Calculated properties

In1 N8 Sc5 Y2 in R3m, neutral Y vacancy (site 2 of 2), simulation box of 48 atoms / DFT-r2SCAN / average outward relaxation of the first-neighbor shell around the defect 0.165 angstrom / maximum change in position of a host atom 0.173 angstrom
Au1 Ca2 Pd1, (010) thin film, ca. 9 Å thick, in the ordered crystal's own setting / DFT-PBEsol / work function Φ 3.12 eV
Nb8Se3S in I4mm / r2SCAN+D3(BJ) / crystal density 7.640 g cm⁻³ / avg. NN distance r_NN 2.663 angstrom / a-axis length 4.763 angstrom / c 19.40 angstrom / average nearest-neighbor distance around Se (CN = 5) 2.685 angstrom / average nearest-neighbor distance around S (CN = 5) 2.561 angstrom
Be1 Hf1 Si1 in P63/mmc, (11-20)-oriented surface, 7.4 Å thick film / LAK (remark: doubtful: it includes the strain energy of another functional's geometry) / surface energy σ 2.36 J/m²
Cd7 S2 Te5 in R3m, neutral Cd vacancy (site 3 of 7), 42-atom host supercell, chemical potentials taken from the elemental phases / MACE-MPA-0 (machine-learned potential) / defect formation energy 1.68 eV
Au1 Mg1 Sr2 in P4/mmm, (110)-oriented surface, 13.4 Å thick film / DFT (LDA) (remark: doubtful: it includes the strain energy of another functional's geometry) / surface energy σ 0.61 J/m²
Co1 Rh1 Ta1 Zn1 in F-43m, (110)-oriented surface, 6.4 Å thick film / PET-OMat-S (machine-learned potential) / surface energy σ 1.93 J/m²
In5 N1 P4 in R3m, (11-20)-oriented surface, 8.1 Å thick film / DFT-HSE06 / theoretical band gap 1.54 eV
Co2 Cu2 Ni1 in R-3m / DFT-PBEsol (remark: without LO-TO splitting) / highest-frequency Γ mode without LO–TO splitting 287 cm^-1
Mo5Cr4 in I4/mmm / DFT-r2SCAN / density of states within about 0.4 eV of the Fermi energy 0.691 states/eV per atom
Co1 Cu1 Pt1 in I4mm / PBEsol+DMFT / theoretical band gap 0.00 eV
Co15 Fe16 Re1 in Fm-3m / SOGGA / density of states within about 0.4 eV of the Fermi energy 0.917 states/eV per atom / electron spin polarization in an energy window around E_F -54.91 % / highest spin magnetic moment among all atomic sites 2.811 μ_B
Ge4 Ir1 Rh1 in I41/amd / DFT-PBEsol / volume per atom 17.0 Å³/atom
P1 Sb1 in P-1, atomically thin sheet, 4 monolayers / HSE06+D3(BJ) (remark: doubtful) / work function Φ 4.51 eV
Al1 C1 N1 Nb1 in P3m1, substitutional Cl impurity at the C site, substituted fraction x = 1/9 / DFT-PBEsol / density of states within about 0.4 eV of the Fermi energy 0.360 states/eV per atom
Ag3 Zr2 in I4/mmm, (110)-oriented surface, 9.5 Å thick film / DFT-r2SCAN / theoretical band gap 0.00 eV